PBEsol predicts that Ru2ScP2 (I4/mmm) has a volume per atom of 14.5 Å³/atom. LDA predicts that Pd2BaSb2 (I4/mmm) has a volume per atom of 23.8 Å³/atom.